Computed values

Task: estimate the r2SCAN meta-GGA result for Ti₄RuIr₇Al₄ (space group Amm2, No. 38) (pair arrangement: intermediate).
Answer: density of states within about 0.4 eV of the Fermi level 0.275 states/eV per atom and interaction energy of the pair (negative for attraction) -0.022 eV